First-principles data

* monoclinic hafnia, defect pair of substitutional carbon on the oxygen site and substitutional silicon on the hafnium site (C(O)–Si(Hf)), on the O site with 4 Hf neighbours at a mean 2.20 Å, net spin 1 μB at charge -1 and 0 μB at charge -2: r2SCAN (remark: one charge is never the lowest (negative U); this method missed its lab check) (−2/−1) charge transition level above the VBM 2.65 eV, (−2/−1) charge transition level below the CBM 1.94 eV
* HZO (HfZrO4) [P-1], substitutional phosphorus on the oxygen site (P(O)), an ordered alloy, on the 2i site with 1 Hf + 2 Zr + 1 O neighbours at a mean 2.20 Å: DD-RSH-CAM (remark: the carriers may be the host's own; a charge may not be stable; this method missed its lab check) (−3/−1) charge transition level above the VBM 6.21 eV, (−3/−1) charge transition level below the CBM 0.32 eV
* MgO [Fm-3m], Ga on Mg's site next to Ga on Mg's site, in its lowest form at each charge: DD-r2SCAN (remark: the pair may not be bound; not checked against measurements) (0/+2) charge transition level above the VBM 6.82 eV, pressure coefficient of the energy separation from the VBM up to the (+2/0) level 38 meV/GPa, pressure coefficient of E_C − ε(+2/0) 26 meV/GPa
* cubic STO [Pm-3m], substitutional rhodium on the strontium site (Rh(Sr)): HSE06 (remark: less sure for a partly filled d or f shell; a charge may not be stable; the host's gap is unsure) (+2/+3) charge transition level above the VBM 0.29 eV, (+2/+3) charge transition level below the CBM 3.04 eV
* cubic yttria, substitutional vanadium on the yttrium site, on the Y site with 6 O neighbours at a mean 2.28 Å, net spin 0 μB at charge +2 and 1 μB at charge +1: r2SCAN (remark: this method missed its lab check) (+1/+2) charge transition level above the VBM 1.61 eV, (+1/+2) charge transition level below the CBM 3.06 eV
* 4H-silicon carbide [P6_3mc], defect pair of a silicon-on-carbon antisite defect and a hydrogen interstitial defect (Si(C)–H(i)), on the hexagonal site of C, net spin 1 μB at charge 0 and 0 μB at charge -1, in a metastable form at charge -1: HSE06 (remark: one charge is never the lowest (negative U)) acceptor ionization energy (−1/0) 1.79 eV, (−1/0) charge transition level below the CBM 1.35 eV
* alpha-germanium selenide, substitutional phosphorus on the selenium site (P(Se)): DD-RSH-CAM (remark: may be too deep; this method missed its lab check) acceptor ionization energy (−1/0) 0.09 eV
* beta-Si3N4 [P63/m], B on Si's site next to C on Si's site, net spin 1 μB at charge 0 and 0 μB at charge -1, in a metastable form at charge -1: HISS (remark: the pair isn't bound at some charges; this method missed its lab check) acceptor ionization energy (−1/0) 2.20 eV, (−1/0) charge transition level below the CBM 4.43 eV
* corundum (aluminum oxide), substitutional technetium on the aluminum site (Tc(Al)), net spin 2 μB at charge 0 and 1 μB at charge -1: r2SCAN (remark: this method missed its lab check) acceptor ionization energy (−1/0) 4.78 eV, (−1/0) charge transition level below the CBM 2.37 eV
* rhombohedral antimony(III) telluride, oxygen interstitial defect (O(i)): HSE06 (remark: an unsure finite-size correction; a lower state may be missing; spin-orbit coupling matters here, and is left out; this method missed its lab check) (−2/0) charge transition level above the VBM 0.10 eV
* Si2CN4 [Aea2], interstitial Ru: r2SCAN with HSE06 band edges (remark: a lower state may be missing; less sure for a partly filled d or f shell; an unsure finite-size correction; the host's gap may be too narrow) (+1/+2) charge transition level above the VBM 1.57 eV, (+1/+2) charge transition level below the CBM 4.20 eV
* zircon-type ZrSiO4, substitutional carbon on the oxygen site (C(O)): r2SCAN with HSE06 band edges (remark: the host's gap may be too narrow) (0/+1) charge transition level above the VBM 2.76 eV, donor ionization energy (0/+1) 3.69 eV, acceptor ionization energy (−1/0) 3.47 eV, (−1/0) charge transition level below the CBM 2.98 eV, (−2/−1) charge transition level above the VBM 4.39 eV, (−2/−1) charge transition level below the CBM 2.06 eV
* IGZO (InGaZnO4) [P2/m], defect pair of an indium vacancy and a hydrogen interstitial defect (V(In)–H(i)), with its cations ordered, on the In site with 6 O neighbours at a mean 2.19 Å, net spin 2 μB at charge +2 and 1 μB at charge +1: DD-r2SCAN (remark: the same atoms are lower as another defect) (+1/+2) charge transition level above the VBM 1.29 eV, (+1/+2) charge transition level below the CBM 2.79 eV
* B4 zinc oxide, substitutional molybdenum on the zinc site (Mo(Zn)), net spin 0 μB at charge +4 and 1 μB at charge +3: DD-r2SCAN (remark: an unsure charge correction) (+3/+4) charge transition level above the VBM 0.70 eV, (+3/+4) charge transition level below the CBM 2.65 eV
* monoclinic zirconium dioxide [P2_1/c], defect pair of substitutional chlorine on the oxygen site and substitutional niobium on the zirconium site (Cl(O)–Nb(Zr)), in its lowest form at each charge: HSE06 (remark: not checked against measurements) acceptor ionization energy (−1/0) 5.02 eV, pressure coefficient of the energy separation from the VBM up to the (0/-1) level 11 meV/GPa, pressure coefficient of E_C − ε(0/-1) -15 meV/GPa
* beta-gallium(III) oxide [C2/m], defect pair of substitutional carbon on the oxygen site and substitutional tin on the gallium site (C(O)–Sn(Ga)), in its lowest form at each charge: r2SCAN (remark: its two charges lie on unlike sites or axes; not checked against measurements) (−1/+1) charge transition level above the VBM 2.27 eV, pressure coefficient of the energy separation from the VBM up to the (+1/-1) level 16 meV/GPa, pressure coefficient of E_C − ε(+1/-1) 29 meV/GPa